DFT results

* fluorinated monoclinic HfO2(-111), with 18.3 F per nm², after 4.6 exchanges per nm² of O for 2 F, one impact of a neutral 25 eV Ar atom, incident along the normal, aimed at a point 0.1 Å from the highest Hf atom, on a line that passes 1.35 Å from F 1.2 Å above the top and 1.67 Å from F 1.0 Å above the top, slab at 0 K, at the moment of the greatest force on the projectile: r2SCAN (remark: not checked against measurements; one trajectory, not a mean) potential energy relative to the slab at rest and the projectile at infinity 15.35 eV
* bare Ge(001) slab with the (2×1) reconstruction, band of the Ge-H stretch of GeH bonded to three Ge (one mode per cell) at the reacting site after the step GeH4(g) → GeH3* + H* (at the two atoms of one dimer (bare Ge and bare Ge)), 2.6 nm² surface cell: rev-vdW-DF2 (remark: the product may have lower forms) harmonic frequency 1939 cm^-1